Computed values

Calculations on gaseous Ru(allyl)Br(CO)3⁺ (doublet, cation of: (allyl)bromotricarbonylruthenium) with ωB97X-D3(BJ) yield a smallest C-Ru-C angle of 91 degrees, a largest C-Ru-C angle of 171 degrees, a smallest C-Ru-allyl angle of 92 degrees and a largest C-Ru-allyl angle of 118 degrees.